Calculations on Ru3Al2B2 (ruthenium aluminum boride) (space group Cmmm) with PBEsol+DMFT yield a maximum long-time d-shell magnetic moment in the paramagnetic phase of 0.106 μB, a maximum instantaneous local moment of a d shell of 1.488 μB and a quasiparticle mass enhancement factor m*/mb of 1.143.

Calculations on Rh substituting for Zr in c-Zr3N4 (space group I-43d) (16.7% Rh) with PBEsol+DMFT yield a maximum long-time d-shell magnetic moment in the paramagnetic phase of 0.305 μB and a maximum instantaneous local moment of a d shell of 1.349 μB.